{"compound": "hydroxylated α-cristobalite SiO2(101) (single silanols, 4.9 OH/nm²)", "system": "Cl atom (bonded to Ta; Cl-Ta 2.25 Å) of intact adsorbed TaCl5, coverage 0.61 per nm²", "method": "r2SCAN on r2SCAN+rVV10 geometries", "ground-state Bader charge of Cl [e]": -0.46, "net Bader charge of the core-ionized chlorine atom, core-hole charge included [e]": 0.14, "number of electrons gained by the adsorbate on core-hole formation from Bader analysis, which overestimates the charge transfer": 0.11}
{"compound": "Ir(111) with one fcc-bound O atom per four top-layer Ir atoms (2×2 periodicity)", "system": "Cl atom (bonded to 2 Ir of the surface) of reacted SiCl4 (split into Cl3Si (on Ir and O) and Cl (on Ir)), coverage 0.98 per nm²", "method": "r2SCAN on r2SCAN+rVV10 geometries", "remark": "other products may be lower", "ground-state Bader charge of Cl [e]": -0.35, "net Bader charge of the core-ionized chlorine atom, core-hole charge included [e]": 0.03, "number of electrons gained by the adsorbate on core-hole formation from Bader analysis, which overestimates the charge transfer": 0.63}
{"compound": "amorphous InGaZnO4 with 6.9 OH per nm²", "system": "Cl atom (bonded to Ta; Cl-Ta 2.35 Å) of intact adsorbed TaCl5, coverage 0.86 per nm²", "method": "r2SCAN on r2SCAN+rVV10 geometries", "remark": "one small patch, and a learned potential made the glass; the surface is metastable, as it has a lower form; at best metastable, as a reacted form is lower; a bond of the surface opens", "ground-state Bader charge of Cl [e]": -0.57, "net Bader charge of the core-ionized chlorine atom, core-hole charge included [e]": 0.09, "number of electrons gained by the adsorbate on core-hole formation from Bader analysis, which overestimates the charge transfer": 0.27}
{"compound": "bare (0001)-oriented ruthenium surface", "system": "Cl atom (bonded to Si, and to Ru of the surface; one of 3 alike) of intact adsorbed SiHCl3, coverage 0.99 per nm²", "method": "r2SCAN on r2SCAN+rVV10 geometries", "remark": "at best metastable, as a reacted form is lower", "ground-state Bader charge of Cl [e]": -0.74, "net Bader charge of the core-ionized chlorine atom, core-hole charge included [e]": -0.15, "number of electrons gained by the adsorbate on core-hole formation from Bader analysis, which overestimates the charge transfer": 0.54}
{"compound": "bare AlN(10-10)", "system": "Cl atom (bonded to Mo) of intact adsorbed MoO2Cl2, coverage 1.08 per nm²", "method": "r2SCAN on r2SCAN+rVV10 geometries", "remark": "partly dissociated, with a bond stretched by over 18%; at best metastable, as a reacted form is lower", "ground-state Bader charge of Cl [e]": -0.47}
{"compound": "clean NiSi(010) slab (Miller indices referred to the Pnma cell with b shortest)", "system": "Cl atom (bonded to B) of intact adsorbed BCl3, coverage 0.89 per nm²", "method": "r2SCAN on r2SCAN+rVV10 geometries", "remark": "the thin slab distorts; the surface is metastable, as it has a lower form; at best metastable, as a reacted form is lower", "ground-state Bader charge of Cl [e]": -0.71, "net Bader charge of the core-ionized chlorine atom, core-hole charge included [e]": -0.02, "number of electrons gained by the adsorbate on core-hole formation from Bader analysis, which overestimates the charge transfer": 0.51}
{"compound": "α-Al2O3 (0001) (hydroxylated, bridging OH: 15.3 nm⁻²)", "system": "Cl atom (no bond to the surface; accepting 3 H bonds from O) of reacted HCl (split into Cl (with no bond to the surface) and H (on O)), coverage 0.73 per nm²", "method": "r2SCAN on r2SCAN+rVV10 geometries", "remark": "other products may be lower", "ground-state Bader charge of Cl [e]": -0.75, "net Bader charge of the core-ionized chlorine atom, core-hole charge included [e]": 0.06, "number of electrons gained by the adsorbate on core-hole formation from Bader analysis, which overestimates the charge transfer": 0.19}
{"compound": "gaseous aluminium trichloride dimer (Al2Cl6)", "system": "Cl atom (bonded to 2 Al; one of 2 alike), isolated molecule", "method": "r2SCAN on r2SCAN+rVV10 geometries", "ground-state Bader charge of Cl [e]": -0.81, "net Bader charge of the core-ionized chlorine atom, core-hole charge included [e]": -0.03}
{"compound": "bare (111)-oriented copper surface", "system": "Cl atom (bonded to 3 Cu of the surface) of reacted SiCl4 (split into Cl3Si (on Cu) and Cl (on Cu)), coverage 1.14 per nm²", "method": "r2SCAN on r2SCAN+rVV10 geometries", "remark": "other products may be lower", "ground-state Bader charge of Cl [e]": -0.53, "net Bader charge of the core-ionized chlorine atom, core-hole charge included [e]": -0.02, "number of electrons gained by the adsorbate on core-hole formation from Bader analysis, which overestimates the charge transfer": 0.56}
{"compound": "Si(100)-(2×1):H,OH with one of each on every dimer and all OH along the same edge of the row", "system": "Cl atom (in ClMoO2; bonded to Mo) of the adsorbed product of the step O-H* + MoO2Cl2 → O-MoO2Cl* + HCl, coverage 0.85 per nm²", "method": "r2SCAN on r2SCAN+rVV10 geometries", "remark": "the product may have lower forms", "ground-state Bader charge of Cl [e]": -0.52}
{"compound": "ruthenium monosilicide (RuSi)", "space_group": "No. 221", "system": "chlorine trapped by the ruthenium vacancy, Cl next to 6 Si and 2 Ru", "method": "r²SCAN", "partial charge on chlorine from Bader analysis [e]": -0.96, "Cl Bader volume [Å^3]": 14.7}
{"compound": "clean RuAl(110)", "system": "Cl atom (in AlCl2; bonded to Al) of reacted AlCl3 (split into AlCl2 (on Ru) and Cl (on Al and Ru)), coverage 1.00 per nm²", "method": "r2SCAN on r2SCAN+rVV10 geometries", "remark": "other products may be lower", "ground-state Bader charge of Cl [e]": -0.80, "net Bader charge of the core-ionized chlorine atom, core-hole charge included [e]": -0.05, "number of electrons gained by the adsorbate on core-hole formation from Bader analysis, which overestimates the charge transfer": 0.69}
{"compound": "clean TiN(100)", "system": "Cl atom (bonded to Mo, and to Ti of the surface; one of 4 alike) of intact adsorbed MoCl5, coverage 0.86 per nm²", "method": "r2SCAN on r2SCAN+rVV10 geometries", "remark": "may be in another magnetic state", "ground-state Bader charge of Cl [e]": -0.62, "net Bader charge of the core-ionized chlorine atom, core-hole charge included [e]": -0.04, "number of electrons gained by the adsorbate on core-hole formation from Bader analysis, which overestimates the charge transfer": 0.70}
{"compound": "β-Si3N4 (0001) with surface densities of 6.0 nm⁻² for NH2 and 6.0 nm⁻² for NH", "system": "Cl atom (bonded to Si; Cl-Si 2.28 Å; one of 2 alike) of intact adsorbed Si2Cl6, coverage 0.67 per nm²", "method": "r2SCAN on r2SCAN+rVV10 geometries", "ground-state Bader charge of Cl [e]": -0.76, "net Bader charge of the core-ionized chlorine atom, core-hole charge included [e]": -0.02, "number of electrons gained by the adsorbate on core-hole formation from Bader analysis, which overestimates the charge transfer": 0.11, "spread of initial-state Cl 2p3/2 binding-energy shifts over like sites (maximum minus minimum) [eV]": 0.28}
{"compound": "gaseous chlorodimethylgallium (GaMe2Cl)", "system": "Cl atom (bonded to Ga), isolated molecule", "method": "r2SCAN on r2SCAN+rVV10 geometries", "ground-state Bader charge of Cl [e]": -0.63, "net Bader charge of the core-ionized chlorine atom, core-hole charge included [e]": 0.11}
{"compound": "adsorbate-free (111) surface of CoSi2 with Si/Co/Si as its top three atomic layers", "system": "Cl atom (in BCl2; bonded to B, and to Si of the surface) of reacted BCl3 (split into BCl2 (on Co and Si) and Cl (on Co and Si)), coverage 0.91 per nm²", "method": "r2SCAN on r2SCAN+rVV10 geometries", "remark": "other products may be lower", "ground-state Bader charge of Cl [e]": -0.68, "net Bader charge of the core-ionized chlorine atom, core-hole charge included [e]": -0.07, "number of electrons gained by the adsorbate on core-hole formation from Bader analysis, which overestimates the charge transfer": 0.61}
{"compound": "bare (110)-oriented molybdenum surface", "system": "Cl atom (bonded to 3 Mo of the surface; one of 2 alike) of the adsorbed product of the step TiCl3* → TiCl2* + Cl* (earlier: TiCl4 dissociates at its bond to Cl), coverage 0.89 per nm²", "method": "r2SCAN on r2SCAN+rVV10 geometries", "remark": "the product may have lower forms", "ground-state Bader charge of Cl [e]": -0.65, "net Bader charge of the core-ionized chlorine atom, core-hole charge included [e]": -0.12, "number of electrons gained by the adsorbate on core-hole formation from Bader analysis, which overestimates the charge transfer": 0.52}
{"compound": "hydroxylated monoclinic HfO2 (-111) facet with 2.3 terminal OH and 2.3 μ-OH groups per nm²", "system": "Cl atom (in Cl3Si; bonded to Si) of reacted SiCl4 (split into Cl3Si (on Hf and O) and Cl (on Hf)), coverage 0.76 per nm²", "method": "r2SCAN on r2SCAN+rVV10 geometries", "remark": "other products may be lower", "ground-state Bader charge of Cl [e]": -0.74, "net Bader charge of the core-ionized chlorine atom, core-hole charge included [e]": 0.04, "number of electrons gained by the adsorbate on core-hole formation from Bader analysis, which overestimates the charge transfer": 0.17}
{"compound": "clean GaAs(110)", "system": "Cl atom (in ClMoO2; bonded to Mo) of the adsorbed product of the step MoO2Cl2 → MoO2Cl* + Cl*, coverage 0.74 per nm²", "method": "r2SCAN on r2SCAN+rVV10 geometries", "remark": "the product may have lower forms", "ground-state Bader charge of Cl [e]": -0.45}
{"compound": "clean InP(110)", "system": "Cl atom (bonded to Hf; one of 2 alike) of intact adsorbed HfCl4, coverage 0.68 per nm²", "method": "r2SCAN on r2SCAN+rVV10 geometries", "ground-state Bader charge of Cl [e]": -0.61, "net Bader charge of the core-ionized chlorine atom, core-hole charge included [e]": 0.07, "number of electrons gained by the adsorbate on core-hole formation from Bader analysis, which overestimates the charge transfer": 0.27}
{"compound": "additional Cl atom in a-Ta2N", "system": "in one cell, at the most stable site, with nearby atoms Ta 2.40, Ta 2.63, Ta 2.81, Ta 2.83, Ta 2.87, Ta 2.89 Å away", "method": "r²SCAN", "remark": "a most stable site has a host atom moved to another place, and a lower one may have been missed; a learned potential made the glass", "Cl net atomic charge (Bader partitioning) [e]": -0.77, "est. partial vol. of Cl [Å^3]": 18.1, "largest shift in a host atom's position (one nitrogen atom) [Å]": 2.72}
{"compound": "bare monoclinic ZrO2(-111)", "system": "Cl atom (bonded to 2 Zr of the surface) of reacted SiHCl3 (split into Cl2HSi (on O and Zr) and Cl (on Zr)), coverage 0.75 per nm²", "method": "r2SCAN on r2SCAN+rVV10 geometries", "remark": "other products may be lower", "ground-state Bader charge of Cl [e]": -0.73, "net Bader charge of the core-ionized chlorine atom, core-hole charge included [e]": 0.00, "number of electrons gained by the adsorbate on core-hole formation from Bader analysis, which overestimates the charge transfer": 0.23}
{"compound": "bare anatase TiO2(101)", "system": "Cl atom (in Cl2Hf; bonded to Hf) of the adsorbed product of the step HfCl3* → HfCl2* + Cl* (earlier: HfCl4 dissociates at its bond to Cl), coverage 0.86 per nm²", "method": "r2SCAN on r2SCAN+rVV10 geometries", "remark": "the product may have lower forms", "ground-state Bader charge of Cl [e]": -0.61, "net Bader charge of the core-ionized chlorine atom, core-hole charge included [e]": 0.11, "number of electrons gained by the adsorbate on core-hole formation from Bader analysis, which overestimates the charge transfer": 0.26}
{"compound": "clean Cu2O(111)", "system": "Cl atom (bonded to Cu of the surface) of the adsorbed product of the step HfCl4 → HfCl3* + Cl*, coverage 0.81 per nm²", "method": "r2SCAN on r2SCAN+rVV10 geometries", "remark": "another termination may be more stable; the surface is metastable, as it has a lower form; the product may have lower forms; less sure, as electrons probably drifted into a level that the hole pulls down", "net Bader charge of the core-ionized chlorine atom, core-hole charge included [e]": 0.07, "number of electrons gained by the adsorbate on core-hole formation from Bader analysis, which overestimates the charge transfer": 0.29}
{"compound": "bare (111) slab of bixbyite-phase In2O3", "system": "Cl atom (in ClMoO2; bonded to Mo) of the adsorbed product of the step MoO2Cl2 → MoO2Cl* + Cl*, coverage 0.56 per nm²", "method": "r2SCAN on r2SCAN+rVV10 geometries", "remark": "the product may have lower forms", "ground-state Bader charge of Cl [e]": -0.48, "net Bader charge of the core-ionized chlorine atom, core-hole charge included [e]": 0.15, "number of electrons gained by the adsorbate on core-hole formation from Bader analysis, which overestimates the charge transfer": 0.29}
{"compound": "clean Ge(100)-p(2×2) with buckled dimers", "system": "Cl atom (bonded to Hf; one of 3 alike) of intact adsorbed HfCl4, coverage 0.78 per nm²", "method": "r2SCAN on r2SCAN+rVV10 geometries", "ground-state Bader charge of Cl [e]": -0.66, "net Bader charge of the core-ionized chlorine atom, core-hole charge included [e]": 0.02, "number of electrons gained by the adsorbate on core-hole formation from Bader analysis, which overestimates the charge transfer": 0.22, "spread of initial-state Cl 2p3/2 binding-energy shifts over like sites (maximum minus minimum) [eV]": 0.18}
{"compound": "4H-SiC(0001), with one H on each top Si atom", "system": "Cl atom (in ClMoO2; bonded to Mo) of the adsorbed product of the step Si-H* + MoO2Cl2 → Si-MoO2Cl* + HCl, coverage 1.02 per nm²", "method": "r2SCAN on r2SCAN+rVV10 geometries", "remark": "the product may have lower forms", "ground-state Bader charge of Cl [e]": -0.50, "net Bader charge of the core-ionized chlorine atom, core-hole charge included [e]": 0.12, "number of electrons gained by the adsorbate on core-hole formation from Bader analysis, which overestimates the charge transfer": 0.35}
{"compound": "additional Cl atom in a-Ru50Ta50", "system": "in one cell, at the highest saddle of the easiest endless path, with nearby atoms Ta 2.32, Ta 2.33, Ru 2.48, Ta 2.48, Ru 2.59, Ta 2.71 Å away", "method": "r²SCAN", "remark": "a learned potential made the glass", "Cl net atomic charge (Bader partitioning) [e]": -0.89, "est. partial vol. of Cl [Å^3]": 17.0, "largest shift in a host atom's position (one tantalum atom) [Å]": 0.90}
{"compound": "clean MgO(100)", "system": "Cl atom (bonded to Si, and to Mg of the surface; Cl-Si 2.13 Å, Cl-surface Mg 2.74 Å) of intact adsorbed Si2Cl6, coverage 0.71 per nm²", "method": "r2SCAN on r2SCAN+rVV10 geometries", "remark": "a bond of the surface opens", "ground-state Bader charge of Cl [e]": -0.76, "net Bader charge of the core-ionized chlorine atom, core-hole charge included [e]": -0.02, "number of electrons gained by the adsorbate on core-hole formation from Bader analysis, which overestimates the charge transfer": 0.13}
{"compound": "zirconium mononitride (ZrN)", "space_group": "No. 225", "system": "chlorine trapped by the nitrogen vacancy, Cl next to 6 Zr and 12 N", "method": "r²SCAN", "partial charge on chlorine from Bader analysis [e]": -1.04, "Cl Bader volume [Å^3]": 16.8}
{"compound": "bare (111)-oriented aluminum surface", "system": "Cl atom (in Cl3Si; bonded to Si; one of 2 alike) of reacted SiCl4 (split into Cl3Si (on Al) and Cl (on Al)), coverage 0.91 per nm²", "method": "r2SCAN on r2SCAN+rVV10 geometries", "remark": "other products may be lower", "ground-state Bader charge of Cl [e]": -0.74, "net Bader charge of the core-ionized chlorine atom, core-hole charge included [e]": -0.06, "number of electrons gained by the adsorbate on core-hole formation from Bader analysis, which overestimates the charge transfer": 0.50}
{"compound": "clean (001) face of TiSi2 in the C54 structure", "system": "Cl atom (in Cl4Ta; bonded to Ta) of reacted TaCl5 (split into Cl4Ta (on Si and Ti) and Cl (on Ti)), coverage 0.64 per nm²", "method": "r2SCAN on r2SCAN+rVV10 geometries", "remark": "the thin slab distorts; the surface is metastable, as it has a lower form; other products may be lower", "ground-state Bader charge of Cl [e]": -0.66, "net Bader charge of the core-ionized chlorine atom, core-hole charge included [e]": -0.04, "number of electrons gained by the adsorbate on core-hole formation from Bader analysis, which overestimates the charge transfer": 0.62}